Computed values

polar orthorhombic (Pca21) ZrO2 with Y on 12.5% of the cation sites and W on 6.25% of the cation sites (stress-free, one quasi-random Zr26Y4W2O64 cell, single domain, axis 1 the long one and 3 along the polarization as counted from fluorite) was studied in r²SCAN+rVV10 (remark: not checked against measurements), where its elastic constant C11 equals 316 GPa, its elastic constant C22 equals 347 GPa, its elastic constant C33 equals 347 GPa, its elastic constant C23 equals 115 GPa, its elastic constant C13 equals 94 GPa and its elastic constant C12 equals 119 GPa.

the step in which adsorbed CH3NC(CH3)O and adsorbed O react to give adsorbed CH3NC(CH2)O and adsorbed OH on Ru(10-11) was studied in optB88-vdW//rev-vdW-DF2 (remark: not checked against measurements), where its reaction energy (each species adsorbed separately) equals 0.38 eV.